Simulation summary

Task: estimate the MACE-MPA-0 (machine-learned potential) result for monoclinic NbW3O8 (Cm, #8).
Answer: min. optical phonon freq. at Γ (imag. as negative) 75.16 cm^-1

Q: What does DFT (PBEsol) give for ScYN2 (P4/mmm) (on the lattice of ScInN2) (remark: doubtful)?
A: The density of electronic states g(E) within roughly 0.2 eV on either side of the Fermi level is 0.034 states/eV per atom.

Task: estimate the GFN1-xTB (tight binding) result for InGaAl3As5 (R3m) (-0.75% biaxial strain in the (0001) plane).
Answer: strain energy per atom 0.959 meV/atom and average in-plane stress (σxx + σyy)/2 (tensile > 0) -0.897 GPa

Task: estimate the PBE0@PBE result for InAlSb2 (R3m) (-1% uniaxial strain along [0001]).
Answer: theoretical Eg 1.46 eV

Q: What does DFT (PBE) give for rhombohedral ordered ZnS0.5Se0.5 (R3m, #160)?
A: The crystallographic density Dx is 4.592 g/cm^3, the nearest-neighbor distance averaged over all atoms is 2.390 Å, the lattice parameter a is 3.953 Å, the c-axis length is 19.39 Å and the mean Zn-site bond distance (CN = 4) is 2.422 Å.

Task: estimate the DFT (PBE) result for monoclinic ordered WSe0.25S1.75 (Cm, #8) ((100) biaxial strain, ε = -1.6%).
Answer: hole effective mass mh* harmonically averaged over directions 0.716 m_0

Q: What does GLLB-SC give for spinel Sn3N4 (Fd-3m, #227) (remark: doubtful)?
A: The hole effective mass mh* harmonically averaged over directions is 0.955 m_0.

Task: estimate the DFT (PBEsol) result for orthorhombic CoPtNiAl3 (Amm2, #38).
Answer: V/N 12.5 Å³ per atom